DFT results

Crystal; System; Method; Remark; Result
atomic Co adsorbed on Co/Si-terminated CoSi(100) precovered with 8.5 SiCl per nm²; surface cell area 1.17 nm²; optB88-vdW//rev-vdW-DF2; "the same calculation in rev-vdW-DF2 missed its lab check on clean surfaces; the layer rearranges into a higher form than its reference, and a lower one may exist; the search may have missed a lower arrangement of the layer"; "formation energy with respect to Co(s) -0.79 eV; adsorption energy difference from the bare surface (positive if weaker) -1.87 eV"
reaction Al(CH3)2ClI* + Cu* → Al(CH3)ClI* + Cu(CH3)* on Al-terminated θ-CuAl2(001); -; r2SCAN+rVV10//rev-vdW-DF2; "the same calculation in rev-vdW-DF2 missed its lab check; the surface itself rearranges; the path may rise further; only an estimate, as no saddle converged"; activation energy relative to the separately adsorbed reactants 0.49 eV
a free-standing (001) film of 6 cation layers cut from monoclinic (P21/c) HfO2; 2×1 cell, bare, doped with 1 Si for Hf per 53 Å² cell, dopants in the second cation layer; PBEsol on r2SCAN+rVV10 geometries; not checked against measurements; "solution energy with α-cristobalite consumed and monoclinic HfO2 released 1.060 eV per Si; Δ(E_vac,near − E_vac,far) on doping (faces near to and far from the dopants) -0.20 eV"
Si(001)-(2×1) surface terminated with hydrogen except at the reaction site; "band of the Si-Si stretch of SiH3 bonded to Si (mixed with the motion of the slab's own bonds; one mode per cell) at the reacting site after the step Si2H6(g) → Si2H5* + H* (at the two atoms of one dimer (bare Si and bare Si)), cell area 2.4 nm²"; rev-vdW-DF2; the product may have lower forms; harmonic frequency ω 400 cm-1
amorphous multicomponent oxide with In, Ga and Zn cations in a mole ratio of 1:1:2; "O atom (neighbours Ga at 1.85 Å (which has 4 O), Ga at 1.86 Å (5 O), Zn at 2.05 Å (4 O); H at 2.14 Å; 2.14 Å from the defect) at interstitial H (charge 0; as H on metal; nearest metals Zn at 1.8 Å, Ga at 2.7 Å, Zn at 2.9 Å, In at 2.9 Å and In at 3.2 Å)"; HSE06 on r2SCAN geometries; "a learned potential made the glass; the structure isn't a minimum in HSE06; this form is never the stable one in HSE06"; "¹⁷O Fermi contact term -45.6 MHz; principal ¹⁷O HFCC (smallest in magnitude) -31.9 MHz; ¹⁷O hyperfine coupling A_yy (intermediate-magnitude principal value) -32.1 MHz; ¹⁷O hyperfine tensor eigenvalue of greatest magnitude -72.8 MHz"
interstitial H at the coincidence interface of tetragonal MoSi2(110) with two sheets of graphene; one solute atom per 0.71 nm², matched at 4:13 surface cells, rotated by 13.9°, graphene strained by 2.1% and 1.8%; r2SCAN+rVV10; "not checked against measurements; an idealized interface, with no sites tried inside the graphene"; segregation energy at the most stable site, relative to an interstitial site in bulk MoSi2 (negative = favourable) -1.28 eV
bare bixbyite In2O3(111) surface; reaction In* + 3 HCl(g) + TMEDA(g) → In vacancy holding 3 H + InCl3(TMEDA)(g) (TMEDA = tetramethylethylenediamine) at a top In atom (originally bonded to 5 O), 1.78 nm² surface cell; ωB97M-V//r2SCAN+rVV10; "not checked against measurements; the last uptake includes an O atom's return to its site"; overall reaction energy per atom removed -3.33 eV
pristine W(110) compared with an amorphous Si3N4 surface carrying 4.3 NH2 and 4.3 NH groups per nm²; initial uptake of SiH2I2 with no inhibitor, p_precursor = 10 Pa; transition-state theory on rev-vdW-DF2//r2SCAN+rVV10 (no better than guessing on published processes); "this method missed its lab check on sticking probabilities; first steps on ideal surfaces, not a film's selectivity; one patch of a glass that a learned potential made; the slab has a lower form; this approach missed its lab check on selectivity; uptake on W(110) may be too high"; "log10 of the relative uptake rate on W(110) versus Si3N4 at 250 °C 2.2; log10 of the relative uptake rate on W(110) versus Si3N4 at 400 °C 3.1; log10 of the relative uptake rate on W(110) versus Si3N4 at 550 °C 3.5"